orthorhombic zirconium nitride bromide (ZrNBr) [Pmmn, orthorhombic], +0.8% (001) biaxial strain
functional: PBE+D3(BJ)
remark: doubtful
reciprocal of the direction-averaged inverse hole effective mass: 0.670 m0

tetragonal ordered Cs0.5K0.5PbI3 [P4/mmm, tetragonal]
functional: PBEsol
reciprocal of the direction-averaged inverse hole effective mass: 0.116 m0

orthorhombic hafnium silicate (HfSiO4) [Fmmm, orthorhombic], same cell size and shape as TiSiO4
functional: PBEsol
reciprocal of the direction-averaged inverse hole effective mass: 1.786 m0

monoclinic Ag5Ti2F13 [C2/m, monoclinic], +1.5% (001) biaxial strain
functional: PBE
remark: doubtful
reciprocal of the direction-averaged inverse hole effective mass: 4.475 m0

tetragonal strontium lanthanum gallate (SrLaGaO4) [I4mm, tetragonal], +2% strain along [110], no Poisson relaxation
functional: WC
remark: doubtful
reciprocal of the direction-averaged inverse hole effective mass: 2.411 m0

orthorhombic perovskite barium titanate, +3% [100] uniaxial strain
functional: LDA
reciprocal of the direction-averaged inverse hole effective mass: 1.214 m0

SnPbTi2O6 [P4mm]
functional: PBEsol
reciprocal of the direction-averaged inverse hole effective mass: 0.567 m0

orthorhombic YAl2N3 [Cmc21, orthorhombic], +1% [010] uniaxial strain
functional: PBE
reciprocal of the direction-averaged inverse hole effective mass: 1.341 m0